DFT results

r2SCAN+rVV10 gives CHF3 adsorbed on α-cristobalite SiO2(101) with 4.9 single silanols per nm² (coverage 0.61 per nm², intact) a shortest hydrogen bond (O-H···F, from the surface's H to the acceptor) of 2.15 Å, a largest change in C-F bond length on adsorption of 0.013 Å and a largest change in C-H bond length on adsorption of -0.003 Å.